Computed values

According to PBE, B2NSb [P3m1] (ε_biax = +2% in the (0001) plane, all other strains zero) has an electronic density of states at the Fermi level N(E_F) of 0.234 states/eV per atom, a strain-induced change in total energy of 7.504 meV/atom and a mean biaxial stress (tension positive) of 4.926 GPa. According to LDA, RuNiGa2 [P4/mmm] (+3% shear strain between [100] and [001]) has an electronic density of states at the Fermi level N(E_F) of 0.350 states/eV per atom, an average Fermi velocity of 5.460 10⁵ m/s, a strain-induced change in total energy of 3.264 meV/atom and a shear stress τ of 2.791 GPa. At the PBE level, HfN [P-6m2] shows an electronic density of states at the Fermi level N(E_F) of 0.888 states/eV per atom and a total energy with respect to the P63/mmc structure of 384.6 meV/atom. At the LDA level, Ge2InGaTe5 [P3m1] (P = 3 GPa) shows an electronic density of states at the Fermi level N(E_F) of 0.376 states/eV per atom. At the PBE level, HfZr2CN2 [I4/mmm] shows an electronic density of states at the Fermi level N(E_F) of 0.267 states/eV per atom. According to PBE+D3(BJ), VSSe [P-3m1] has an electronic density of states at the Fermi level N(E_F) of 0.262 states/eV per atom, a spin polarisation near the Fermi level of -29.36 % and a highest spin magnetic moment among all atomic sites of 0.774 μB. At the rSCAN level, simple cubic Bi [Pm-3m] shows an electronic density of states at the Fermi level N(E_F) of 0.539 states/eV per atom, a polycrystalline shear modulus in the Voigt-Reuss-Hill approximation of 20.84 GPa, a Young's modulus (Voigt–Reuss–Hill average) of 54.79 GPa, a second-order elastic constant C11 of 127.8 GPa, a second-order elastic constant C12 of 9.98 GPa and a second-order elastic constant C44 of 8.55 GPa. As measured, Bi (R-3m) has a shear modulus of 12 GPa. As measured, Bi (rhombohedral, R-3m) has a Young's modulus of 32 GPa. According to r2SCAN+rVV10, TiC [P63/mmc] (P = 10 GPa) has an electronic density of states at the Fermi level N(E_F) of 0.134 states/eV per atom. According to LDA (VWN), NbTi [Cmmm] has an electronic density of states at the Fermi level N(E_F) of 1.759 states/eV per atom and an average Fermi velocity of 3.503 10⁵ m/s. At the PW91 level, CuZnO2 [P4/mmm] (with the lattice vectors of ZnCdO2) shows an electronic density of states at the Fermi level N(E_F) of 0.455 states/eV per atom, an average Fermi velocity of 3.979 10⁵ m/s and a highest spin magnetic moment among all atomic sites of 0.000 μB. According to rSCAN, γ-CuTi [P4/nmm] has an electronic density of states at the Fermi level N(E_F) of 0.571 states/eV per atom and an average Fermi velocity of 3.901 10⁵ m/s. At the PBE level, Ir2PdPtSi4 [Pm] (with the lattice vectors of PtPdNi2Si4) shows an electronic density of states at the Fermi level N(E_F) of 0.146 states/eV per atom. According to PBE, CSi3 [P-4m2] (+6.75% shear strain between [100] and [001]) has an electronic density of states at the Fermi level N(E_F) of 0.132 states/eV per atom, a strain-induced change in total energy of 23.64 meV/atom and a shear stress τ of 7.459 GPa. According to revPBE, L12 InPt3 [Pm-3m] (biaxial ε_∥ = -1.6%, (111) plane) has an electronic density of states at the Fermi level N(E_F) of 0.765 states/eV per atom and an average Fermi velocity of 3.970 10⁵ m/s. According to r²SCAN, RuTiCa2O6 [I4/m] has an electronic density of states at the Fermi level N(E_F) of 0.247 states/eV per atom, a spin polarisation near the Fermi level of -100 % and a highest spin magnetic moment among all atomic sites of 1.118 μB. According to optB88-vdW, ZrMoP [P-62m] (-0.8% biaxial strain in the (0001) plane) has an electronic density of states at the Fermi level N(E_F) of 0.460 states/eV per atom. According to PBEsol, YB6 [Pm-3m] has an electronic density of states at the Fermi level N(E_F) of 0.118 states/eV per atom, a polycrystalline shear modulus in the Voigt-Reuss-Hill approximation of 79.39 GPa, a Young's modulus (Voigt–Reuss–Hill average) of 207.2 GPa, a second-order elastic constant C11 of 470.5 GPa, a second-order elastic constant C12 of 30.44 GPa and a second-order elastic constant C44 of 33.49 GPa. In the lab, YB6 (Pm-3m) shows a Young's modulus of 383 GPa. According to LDA, AgW [Cmme] has an electronic density of states at the Fermi level N(E_F) of 0.456 states/eV per atom and an average Fermi velocity of 6.080 10⁵ m/s. According to PBEsol+D3, InCd [Cmmm] has an electronic density of states at the Fermi level N(E_F) of 0.429 states/eV per atom. At the LAK level, Tl2EuNa [P4/mmm] shows an electronic density of states at the Fermi level N(E_F) of 0.604 states/eV per atom and a highest spin magnetic moment among all atomic sites of 6.540 μB. According to LDA, ReMoTe4 [P-6m2] (P = 3 GPa) has an electronic density of states at the Fermi level N(E_F) of 0.651 states/eV per atom, a spin polarisation near the Fermi level of 12.82 % and a highest spin magnetic moment among all atomic sites of 0.354 μB. According to optB88-vdW, LaVSe4 [P-6m2] (remark: doubtful) has an electronic density of states at the Fermi level N(E_F) of 0.635 states/eV per atom. At the PBE level, δ-NbN shows an electronic density of states at the Fermi level N(E_F) of 0.436 states/eV per atom, an average Fermi velocity of 8.860 10⁵ m/s and a total energy with respect to the P63/mmc structure of 155.2 meV/atom. According to SCAN, InSb [Immm] has an electronic density of states at the Fermi level N(E_F) of 0.399 states/eV per atom and an average Fermi velocity of 12.23 10⁵ m/s. According to LDA, GaScSe2Te [R3m] has an electronic density of states at the Fermi level N(E_F) of 0.374 states/eV per atom. According to LDA, NiCoFe2 [P4/mmm] (uniaxially strained by -0.75% along [100]) has an electronic density of states at the Fermi level N(E_F) of 1.268 states/eV per atom, an average Fermi velocity of 2.749 10⁵ m/s, a spin polarisation near the Fermi level of -17.80 % and a highest spin magnetic moment among all atomic sites of 2.437 μB. According to PBEsol, TiSe2 [P42/nmc] (P = 4 GPa) has an electronic density of states at the Fermi level N(E_F) of 0.119 states/eV per atom. According to r²SCAN, AlZnCuP2 [Pmmm] (with the lattice vectors of CuZnAlAs2) has an electronic density of states at the Fermi level N(E_F) of 0.435 states/eV per atom. At the PBE level, SiSn [Cm] shows an electronic density of states at the Fermi level N(E_F) of 0.434 states/eV per atom. At the r²SCAN level, B2 MnNi [Pm-3m] (P = 16 GPa) shows an electronic density of states at the Fermi level N(E_F) of 0.602 states/eV per atom, an average Fermi velocity of 4.209 10⁵ m/s, a spin polarisation near the Fermi level of -50.18 % and a highest spin magnetic moment among all atomic sites of 3.711 μB. According to r²SCAN, SnFe4Ti2C [P4/mmm] (P = 2.5 GPa) has an electronic density of states at the Fermi level N(E_F) of 0.098 states/eV per atom. According to SCAN, NbZrC2 [R-3m] has an electronic density of states at the Fermi level N(E_F) of 0.314 states/eV per atom and an average Fermi velocity of 7.150 10⁵ m/s.